First-principles data

MnCoO4 (Imma), (110) surface, 6.0 Å film / MACE-MPA-0 (machine-learned potential) / E<sub>surf</sub>: 0.86 J m-2